## AuGa5Te8 in C2
r2SCAN+rVV10 results
distance between the nearest gallium and tellurium atoms: 2.58 Å
distance between the nearest gold and tellurium atoms: 2.70 Å

## Rb3NaIr2O8 in C2/m
r2SCAN results
distance between the nearest iridium and oxygen atoms: 1.76 Å
distance between the nearest sodium and oxygen atoms: 2.41 Å
distance between the nearest rubidium and oxygen atoms: 2.75 Å

## Ba(VO)2(HSeO3)2(SeO3)2 in P21/c
r2SCAN+U results
distance between the nearest hydrogen and oxygen atoms: 1.00 Å
distance between the nearest vanadium and oxygen atoms: 1.61 Å
distance between the nearest selenium and oxygen atoms: 1.69 Å
distance between the nearest barium and oxygen atoms: 2.82 Å

## La2NiBi intermetallic in Pnma
r2SCAN+rVV10 results
shortest Ni–Ni distance: 2.52 Å
distance between the nearest lanthanum and nickel atoms: 2.67 Å
distance between the nearest nickel and bismuth atoms: 2.85 Å

## Cu6AuSi (copper gold silicide) in P-6m2
r2SCAN results
shortest Cu–Cu distance: 2.51 Å
distance between the nearest copper and silicon atoms: 2.58 Å
distance between the nearest copper and gold atoms: 2.60 Å

## C7H15BrN2O in P21
r2SCAN+rVV10 results
distance between the nearest hydrogen and oxygen atoms: 0.98 Å
distance between the nearest carbon and hydrogen atoms: 1.09 Å
distance between the nearest carbon and nitrogen atoms: 1.16 Å
distance between the nearest hydrogen and bromine atoms: 2.22 Å

## C13H22SSi2 in P-1
r2SCAN+rVV10 results
distance between the nearest carbon and hydrogen atoms: 1.09 Å
shortest C–C distance: 1.22 Å
distance between the nearest carbon and sulfur atoms: 1.76 Å
distance between the nearest silicon and carbon atoms: 1.83 Å

## SrAu4Sb in F-43m
r2SCAN results
shortest Au–Au distance: 2.84 Å
distance between the nearest gold and antimony atoms: 3.33 Å
distance between the nearest strontium and gold atoms: 3.33 Å